DFT results

When ZrRuC (space group P6̄2m) (+1.2% biaxial strain in the (11-20) plane) is calculated with PET-OMat-S (machine-learned potential), the strain-induced change in total energy is 4.843 meV/atom and the average in-plane normal stress (+ tensile, − compressive) is 5.078 GPa.
We ran DFT (PBEsol) on wurtzite GaN (space group P63mc) and found that its static relative permittivity is 10.5. When it is measured, the static permittivity is 8.9 (wurtzite, 298 K).
We ran DFT (PBEsol) on SnAsGe2 (space group Pmm2) (remark: doubtful: the k-mesh, or the interpolation on it, may be too coarse) and found that its N(E) within ~0.2 eV of EF is 0.392 states/eV per atom.
We ran DFT (PBEsol) on CsMgF₃ (space group Pm3̄m) and found that its a is 4.181 Å, its mass density is 4.866 g/cc, its average nearest-neighbor distance is 2.264 Å, its distance from magnesium to the closest atom in its first coordination shell is 2.091 Å and its maximum distance from Mg to its first-shell neighbors is 2.091 Å.